Calculated properties

- α-cristobalite SiO2(101) with a surface NH2 density of 4.9 nm⁻², reaction NH2* + aniline → NHPh* + NH3 (surface group's replacement), 1.63 nm² supercell: r2SCAN+rVV10 (remark: not checked against measurements; the surface is metastable, as it has a lower form) adsorption energy before reaction (negative if bound) -0.76 eV, reaction energy (from the separated reactants to the separated products) -0.26 eV, reaction energy (from the separated reactants to the adsorbed products, before desorption) -0.70 eV, desorption energy of the gaseous product 0.44 eV
- isolated Ru adatom on Ag(110): PBEsol (remark: the same calculation in r2SCAN+rVV10 missed its lab check on metal adatoms; the adatom is metastable, as it's lower once it enters or rearranges the surface) adsorption energy from the free atom (negative if bound) -4.126 eV
- hexagonal GaN, Cu_Ga defect, charge +1, spin 3/2, about C3v symmetry, nucleus: Ga with 4 N at 1.94 to 1.96 Å, 5.2 Å from the atom with the most spin: HSE06 quadrupole coupling eQVzz/h of ⁶⁹Ga 6.01 MHz, field-gradient asymmetry η 0.00, net spin on the atom (in its Voronoi cell) -0.001 electrons, net p spin on the atom (in its PAW sphere) -0.001 electrons
- NiSi (space group Pnma), one Cl atom captured by the Si monovacancy, Cl at a site neighboring 6 Ni: r2SCAN vibrational energy ħω of Cl in the fixed host (lowest of three modes) 24 meV, vibrational energy ħω of Cl in the fixed host (middle of three modes) 28 meV, vibrational energy ħω of Cl in the fixed host (highest of three modes) 31 meV
- gas-phase dissociative ionization e⁻ + HfF4(NHMe2) → HfF4 + HNMe2⁺ + 2 e⁻: r2SCAN-D4//ωB97X-D3(BJ) (remark: not checked against measurements) thermochemical threshold energy at 0 K 9.13 eV
- polar orthorhombic (Pca21) ZrO2 with C on 3.12% of the cation sites, stress-free, one quasi-random Zr31CO64 cell, lowest unconstrained path found for polarization reversal in 32 formula units: r2SCAN+rVV10 (remark: not checked against measurements) switching barrier 64.9 meV per formula unit
- zinc-blende SiGe (space group F-43m), interstitial B, an ordered alloy, net spin 1 μB at charge 0 and 0 μB at charge -1, in a metastable form at charge 0: r2SCAN + one-dimensional multiphonon theory with HSE06 coupling (remark: one charge is never the lowest (negative U); from an extrapolated curve; such values missed their lab check badly, and real capture can be far faster) direct multiphonon capture cross-section at 300 K (electron capture at charge 0) 8.5e-15 cm²
- (01-12) surface of InF3, reaction In* + F* + HCl(g) → InCl* + HF(g) at a top In atom (originally bonded to 6 F), 1.17 nm² surface cell: r2SCAN+rVV10 (remark: not checked against measurements) reaction energy of the ligand's uptake -0.31 eV
- amorphous In-Ga-Zn oxide (In:Ga:Zn = 2:1:1), Zn atom (bonded to 4 O at 1.89 to 2.04 Å) (the lower in coupling of 2 such), defect-free, quenched sample 7: LAK on r2SCAN geometries (remark: such values missed their lab check; a learned potential made the glass) quadrupole coupling C_Q of ⁶⁷Zn -23.8 MHz
- CH3NCH2 on the (321) surface of molybdenum: detailed balance with unit sticking on RPBE//rev-vdW-DF2 (remark: the same calculation in rev-vdW-DF2 missed its lab check on binding energies) log10 of the desorption rate constant in s⁻¹ (200 °C) -0.3, log10 of the desorption rate constant in s⁻¹ (300 °C) 2.8, log10 of the desorption rate constant in s⁻¹ (400 °C) 4.9
- TiAl (space group P4/mmm), phosphorus hopping between interstitial positions, direction of maximum diffusivity [001], in P2 at 1 bar, extrapolated from infinite dilution, compound phases not considered: PBEsol + harmonic transition-state theory on rescaled r2SCAN geometries and vibrations (remark: not checked against measurements; run without spin, though r2SCAN would give the crystal moments) log10 of the permeability in atoms/(m s) (400 °C) 8.7, log10 of the permeability in atoms/(m s) (800 °C) 12.3
- amorphous In-Ga-Zn-O (In:Ga:Zn = 3:1:1), In atom (neighbours O at 2.09, 2.12, 2.19, 2.21, 2.26 and 2.31 Å; nearest metal In at 3.16 Å; 2.73 Å from the defect) at interstitial H (charge +1; as a hydroxyl; nearest metals In at 2.5 Å, Ga at 2.6 Å, In at 2.7 Å, In at 2.7 Å and In at 2.8 Å): r2SCAN (remark: not checked against measurements; a learned potential made the glass; without the cell's charged background, about 0.2 eV higher per unit of positive charge; with the core hole its sign may differ) initial-state In 1s binding-energy shift (relative to its element's mean in the defect-free film) 0.08 eV, initial-state In 1s binding-energy shift (relative to the same atom without the defect) 0.34 eV
- Cu3Al (space group Pmmn), Cl on Cu's site, the 4e Cu site, with the a axis shorter than b: PBEsol + defect scattering theory (remark: not checked against measurements) residual resistivity in the dilute limit (averaged over directions) 15.5 μΩ cm per at.%
- breaking of the Si-N bond by F⁻(aq) in silicon nitride modeled as the cluster Si(NH2)2(OH)-N(SiH3)2, 3 additional explicit water molecules, 1 M etchant, associative mechanism: r2SCAN-D4/SMD//B3LYP-D4 (remark: this method missed its lab check; the change with temperature is unreliable; ωB97M-V's Si-N barriers are far below those from measured etch rates) log10 of the Eyring rate per bond in s⁻¹ (80 °C, 1 mol/L of etchant) 0.1
- beta-Ga2O3 (space group C2/m), F_i defect: HSE06 (remark: a lower state may be missing; the guest may have taken a host atom's site; the host's gap may be too narrow; this method missed its lab check) transition level above valence band (+2/+1) 1.05 eV, transition level below conduction band (+2/+1) 3.18 eV, transition level above valence band (+1/-1) 1.92 eV, transition level below conduction band (+1/-1) 2.31 eV
- Re2Al (space group I4/mmm), N substituting for Al in an off-center position: r2SCAN (remark: not checked against measurements) formation energy relative to that of N's most stable site (extreme Re-rich limit, where a native defect costs no energy) 0.95 eV, formation energy relative to that of N's most stable site (extreme Al-rich limit, where a native defect costs no energy) 2.78 eV, formation energy relative to that of N's most stable site (chemical potentials midway between their two extremes) 1.87 eV
- gaseous OF, name: oxygen monofluoride: ωB97X-D3(BJ) zero-point energy 0.073 eV, harmonic wavenumber 1176 cm-1
- (101) symmetric tilt grain boundary about the [010] axis in θ-CuAl2, with Ni replacing Al, solute coverage 4.34 atoms/nm²: r2SCAN + Landauer transport (remark: this method missed its lab check on pure metals' clean boundaries; a lower structure of the clean boundary exists; the functionals differ widely on the added resistance; may not be converged) specific resistance added to the clean boundary's 0.030 fΩ m², specific resistance 0.699 fΩ m², mean electron reflection probability 40.6 %, Landauer conductance per area 0.5806 ×10¹⁵ S/m²
- reaction Ir(acac)3* → Ir(acac)2* + acac* on Ir(111) precovered with 1.2 acac per nm², 1.61 nm² cell, acac: acetylacetonate: rev-vdW-DF2 (remark: this method missed its lab check on clean surfaces' barriers; the barrier may be far too high, as the path may not begin at the reactant's lowest pose; the clean surface was searched harder than the layer; DFT didn't follow the whole path; the clean surface's value is doubtful) energy of the transition state less that on the clean surface, both relative to the gas 0.46 eV
- amorphous Al2O3/amorphous InGaZnO4 heterostructure, Al atom (bonded to 5 O at 1.75 to 2.15 Å and 1 Cl at 2.26 Å; bonded to the added Cl; 2.9 Å into the amorphous Al2O3 from the interface) at an O vacancy with added Cl (charge +1; 5.2 Å into the amorphous Al2O3 from the interface) in a stack: HSE06 (remark: one small model of the interface) intrinsic-atomic-orbital (IAO) charge of Al (ground state) 1.21 e
- a free-standing (101) film of 8 cation layers cut from polar orthorhombic (Pca21) Hf0.5Zr0.5O2, polar axis c, Hf and Zr in alternate planes, with 1 × (NH2⁻ added on the positive face and H⁺ added on the negative face) per 37 Å² cell: r2SCAN+rVV10 (remark: not checked against measurements) change from the bulk in the spacing between cation layers 7 and 8 (counted from the polarization's positive face) -10.3 %
- ferroelectric Pca21-phase HfO2 with uncompensated V_O (3.12% of O sites), +2% biaxially strained (001) film, modeled with a cell of Hf32O62: r2SCAN+rVV10 (remark: not checked against measurements) mean static permittivity (at fixed strain) 23.3, static permittivity normal to the film (at fixed strain) 23.1, mean optical permittivity 5.09, static permittivity along the long axis a (at fixed strain) 20.6, static permittivity along b (at fixed strain) 26.1, static permittivity along the polar axis c (at fixed strain) 23.1
- boundary self-diffusion in fcc Rh along the Σ5 (210)[001] STGB: r2SCAN (remark: this method missed its lab check) activation energy including any defect formation (along [001]) 1.97 eV, activation energy including any defect formation (along [1-20]) 2.33 eV, activation energy in the easiest direction minus the bulk's -1.74 eV
- H3PO4-assisted hydrolysis of the Si–O bond in the SiO2 cluster model Si(OH)3-OSi(OH)F2 in aqueous solution, 3 additional explicit water molecules, 1 M etchant, associative mechanism: ωB97M-V/SMD//B3LYP-D4 (remark: this method missed its lab check; the change with temperature is unreliable) Gibbs energy barrier at 80 °C (largest rise from the reactants or any minimum reached first) 88.1 kJ/mol, log10 of the Eyring rate per bond in s⁻¹ (80 °C, 1 mol/L of etchant) -0.2, Gibbs energy barrier at 160 °C (largest rise from the reactants or any minimum reached first) 108.0 kJ/mol, log10 of the Eyring rate per bond in s⁻¹ (160 °C, 1 mol/L of etchant) -0.1
- Pd2Al3 (space group P-3m1), Pd_i defect: RPBE (remark: not checked against measurements) effective formation energy (stoichiometric crystal at 300 °C) 0.50 eV
- Ni(CO)4_ad on the NiAl(110) facet terminated by both Al and Ni in the presence of 12.8 preadsorbed aluminum atoms per nm², surface cell area 0.94 nm²: rev-vdW-DF2 (remark: the surface itself rearranges; an adsorbed state may be short-lived) work function change on adsorption 0.21 eV, highest harmonic wavenumber of the adsorbate 2044 cm-1
- gas-phase protolysis WH2Cp2 + N2H4 → WH2(NH2NH)Cp + CpH: transition-state theory with Eckart tunneling on r2SCAN-D4//ωB97X-D3(BJ) (remark: the same calculation in ωB97M-V missed its lab check on rates) log10 of the rate constant in cm³ molecule⁻¹ s⁻¹ (100 °C, high-pressure limit) -32.4, log10 of the rate constant in cm³ molecule⁻¹ s⁻¹ (200 °C, high-pressure limit) -28.6, log10 of the rate constant in cm³ molecule⁻¹ s⁻¹ (300 °C, high-pressure limit) -26.1, log10 of the rate constant in cm³ molecule⁻¹ s⁻¹ (400 °C, high-pressure limit) -24.3
- Al at the Rh(111)/β-Si3N4(0001) coincidence interface, solute in place of Rh, 0.8 Å away from the interface plane, areal density one solute per 1.56 nm², 25:3 cell matching, rotation angle 30°, Si3N4 in-plane strains of 2% and 2%: r2SCAN (remark: not checked against measurements; an idealized interface, with no sites tried inside the Si3N4) segregation energy from a substitutional site in bulk Rh (negative if bound) -0.28 eV
- gas-phase reaction MoO2(acac)2 → MoO2(acac) + acac, acac: acetylacetonate: RPBE//PBE0-D3(BJ) (remark: not checked against measurements) reaction enthalpy at 298 K 245.5 kJ/mol
- gaseous W(PF3)3⁻, anion of: tris(trifluorophosphine)tungsten: ωB97M-V//ωB97X-D3(BJ) ground-state spin multiplicity 2
- the gas-phase reaction WO2I2 → WO2I + I: r2SCAN-D4//PBE0-D3(BJ) bond dissociation enthalpy at 298 K 315.9 kJ/mol
- the reactant complex of the gas-phase oxidative addition Ru(tmm)(CO)2 + HI → RuH(tmm)I(CO)2, singlet; tmm: trimethylenemethane: PBE0-D3(BJ)//ωB97X-D3(BJ) (remark: not checked against measurements) enthalpy at 298 K relative to the separated reactants -81.4 kJ/mol